We ran MS-B86bl on FeIn₄ (Im3̄m, #229) and found that its formation energy from the elements is 0.06 eV per atom.

When Bi₂GaIn (Ama2, #40) is calculated with MACE-MPA-0 (machine-learned potential), the mean atomic volume is 35.7 Å³/atom.

When Pt8Al (I4/mmm) (-2% uniaxial strain along [001]) is calculated with SevenNet-0 (machine-learned potential), the E(ε) − E(0) is 0.972 meV atom⁻¹ and the applied uniaxial stress (σ > 0 for tension) is -0.981 GPa.

We ran PBEsol on C₅CrMo₂Zr₂ (R3m, #160) (-2% uniaxial strain parallel to [0001]) and found that its net spin moment is 0.15 Bohr magnetons per atom.

We ran r2SCAN+SOC on NpIr2Si2 (P4/nmm) (remark: not the ground state) and found that its near-Fermi-level density of states (DOS, window half-width ≈ 0.2 eV) is 0.616 states/eV per atom, its maximum local spin moment is 3.320 μB and its largest orbital moment magnitude on any atom is 2.308 μB.

We ran TASK on body-centered cubic argon and found that its effective mass of electrons is 0.61 m₀. Experiment gives Ar (solid, Fm-3m) an electron mass of 0.5 m_e (from Wannier series of Xe impurity, impurity exciton spectra).

When HfSi₂Ta₂ (P4/mbm, #127) is calculated with MACE-MPA-0 (machine-learned potential), the formation energy from the elements is -0.62 eV per atom.

We ran HSE06 on Y3Pd2Mg (P4/mmm) (remark: doubtful: it includes the strain energy of another functional's geometry) and found that its formation energy from the elements is -0.71 eV per atom.